Formula & Symmetry & Theory & Remark & Result \\
\hline
TmRhTe & F$\bar{4}$3m & r2SCAN+rVV10 & 4f moments left out & magnetization M 0.00 μB/atom \\
Dy3GaO6 & Cmc21 & r2SCAN, static, by perturbation theory & - & static powder d$_{eff}$ 1.01 pm/V; largest static nonlinear optical coefficient d for parallel polarisations 1.77 pm/V \\